Computed values

With SevenNet-l3i5 (machine-learned potential), we obtain for MgCN2 (P63/mmc, no. 194) (-3.6% strain along [1-100], no Poisson relaxation) an E_strain of 5.515 meV/atom and a uniaxial stress (tension positive) of -4.500 GPa.

Calculations on PtNiCuAl3 (P3m1) (-1.2% uniaxial strain along [1-100]) with GGA-PBEsol (remark: doubtful) yield an E_strain of 0.544 meV/atom.

Calculations on Ag2AlBS4 (I-4, no. 82) (biaxial ε∥ = -0.75%, (001) plane) with GGA-PBEsol yield an E_strain of 0.558 meV/atom and an avg. in-plane stress (+ = tension) of -0.663 GPa.

Calculations on AlPS3Se (P1) (+0.8% biaxial strain in the (001) plane) with GGA-PBEsol yield an E_strain of 0.178 meV/atom and an avg. in-plane stress (+ = tension) of 0.156 GPa.

With DFT-LDA, we obtain for MgCu2SiSe4 (Pmn21, no. 31) (-2.4% uniaxial strain parallel to [010]) (remark: doubtful: the cell isn't fully relaxed) an E_strain of 2.794 meV/atom and a uniaxial stress (tension positive) of -1.693 GPa.

Calculations on Ba4PbO5 (I4) (+2% biaxial strain in the (001) plane) with GGA-PBEsol yield an E_strain of 6.541 meV/atom and an avg. in-plane stress (+ = tension) of 2.518 GPa.

Calculations on ScAlN2 (C2/m, no. 12) (+1% uniaxial strain parallel to [100]) with r²SCAN yield an E_strain of 1.391 meV/atom and a uniaxial stress (tension positive) of 4.738 GPa.

With r²SCAN+D3(BJ)-ATM+SOC, we obtain for Cs2CaCl2I2 (I4/mmm, no. 139) (+3% uniaxial strain parallel to [100]) an E_strain of 3.648 meV/atom and a uniaxial stress (tension positive) of 0.928 GPa.

Calculations on InGa5P5Sb (P3m1, no. 156) (biaxial ε∥ = +2.4%, (0001) plane) with r²SCAN+SOC yield an E_strain of 13.42 meV/atom and an avg. in-plane stress (+ = tension) of 3.803 GPa.

Calculations on Cs2CdS2 (Ibam) (+0.8% biaxial strain in the (010) plane) with DFT-LDA yield an E_strain of 0.616 meV/atom and an avg. in-plane stress (+ = tension) of 0.381 GPa.

With r²SCAN+D4, we obtain for anticotunnite Li2O (+1% uniaxial strain parallel to [010]) an E_strain of 0.381 meV/atom and a uniaxial stress (tension positive) of 1.614 GPa.

With HSE, we obtain for SrW2O6 (C2/m) (-1.5% biaxial strain in the (001) plane, other dimensions held) (remark: doubtful: two programs disagree under PBEsol) an E_strain of 7.096 meV/atom.

With GGA-PBEsol, we obtain for TaNi5 (P-62m, no. 189) (-4.5% uniaxial strain parallel to [0001]) an E_strain of 23.76 meV/atom and a uniaxial stress (tension positive) of -14.87 GPa.

Calculations on NaLiSrSiO4 (I-4, no. 82) (biaxial ε∥ = -2%, (001) plane) with r²SCAN yield an E_strain of 4.617 meV/atom and an avg. in-plane stress (+ = tension) of -3.079 GPa.

Calculations on La6As3P (Cm, no. 8) (+1.5% strain along [100], no Poisson relaxation) with SevenNet-0 (machine-learned potential) yield an E_strain of 1.178 meV/atom and a uniaxial stress (tension positive) of 0.795 GPa.

With r²SCAN, we obtain for Na2CaGeCl6 (R3, no. 146) (biaxial ε∥ = -0.75%, (0001) plane) an E_strain of 0.340 meV/atom and an avg. in-plane stress (+ = tension) of -0.284 GPa.